According to r2SCAN+rVV10, triclinic RhTa₁₃O₃₄ (P1) has a ρ of 8.85 g/cm3, a ΔE vs. competing phases of 11 meV atom⁻¹ and an energy of cohesion of 7.41 eV atom⁻¹.

According to HSE, ThWBeB3 (Pbam) has a magnetization M of 0.00 μ_B/atom.

At the r2SCAN+U level, monoclinic Co₂Al₂GeO₈ (C2/m) shows an E_form of -2.16 eV atom⁻¹.

At the r2SCAN+rVV10 level, a (111̄)-oriented surface of monoclinic barium metavanadate (C2/m) shows a surface energy of 0.56 J/m^2.

According to r²SCAN, V3Mo7Se18 (R-3m) has an E_form of -0.76 eV atom⁻¹.

At the Boltzmann equation in PET-MAD, on a structure that the potential relaxed and DFT didn't level, monoclinic Ga₂SiO₅ (P2₁/m) (temperature: 300) shows a MLIP-BTE fraction of phonon thermal conductivity arising from intermode tunneling at 300 K of 2.76 %, a τ_4ph⁻¹/τ_tot⁻¹ for heat-carrying phonons at T = 300 K (machine-learned potential, Boltzmann equation) of 9.5 %, a mean free path above which phonons carry half of the heat at 300 K (Boltzmann transport, machine-learned potential) of 70.8 nm, a phonon thermal conductivity along a at 300 K from the BTE with MLIP force constants of 9.33 W/m-K, a κL along b at 300 K (BTE, MLIP) of 16.67 W/m-K and a lattice contribution to the c-axis thermal conductivity at 300 K from Boltzmann transport theory with a machine learning potential (MLP) of 9.16 W/m-K.

According to HSE06+D3, trigonal Ga₅As₅H₅I₂BrCl₂ (P3m1) has a theoretical lowest direct bandgap of 1.42 eV, a bandgap calculated with spin–orbit coupling (SOC) of 1.07 eV, a ρ of 4.25 g/cm3 and a ΔE vs. competing phases of 49 meV atom⁻¹.

According to r²SCAN, SrNi3Sb2As (P42/mmc) has a cell volume per atom of 21.9 Å^3/atom.

According to DD-r2SCANH with spin-orbit coupling, Ta2MoO8 (Cmm2) has a bandgap difference (lowest direct − fundamental, DD-r2SCANH) of 0.05 eV.

According to GGA-PBEsol, hexagonal Pd₂PoTe (P6̄m2) has a shear modulus of 24 GPa and a Young's modulus of 67 GPa.

According to r2SCAN+rVV10, B1 yttrium monotelluride has a ρ of 6.20 g/cm3, a ΔE vs. competing phases of 35 meV atom⁻¹, an energy of cohesion of 4.95 eV atom⁻¹ and a Fermi-level density of states of 0.56 per eV per atom.

At the Boltzmann equation in r2SCAN level, cubic CoIr₂Se₄ (Fd3̄m) (temperature: 300) shows an average relative linewidth ⟨Γ/ω⟩ at 300 K from the r2SCAN phonon Boltzmann equation of 0.35 % and a coherence fraction κC/(κP + κC) at 300 K from r2SCAN BTE calculations of 1.14 %.

According to r2SCAN+rVV10, Mg2PdCuSnSb (R3m) has a cell volume per atom of 20.0 Å^3/atom.

At the GGA-PBEsol level, the (110) surface of TiNbRu2 (P4/mmm) shows a surface energy of 2.51 J/m^2.

At the r2SCAN+rVV10 level, cubic Sc₂TcCo (Fm3̄m) shows a bulk modulus of 114 GPa.

According to r²SCAN, cubic HgS₂ (Pa3̄) has a ρ of 6.56 g/cm3, a ΔE vs. competing phases of 140 meV atom⁻¹ and an energy of cohesion of 2.14 eV atom⁻¹.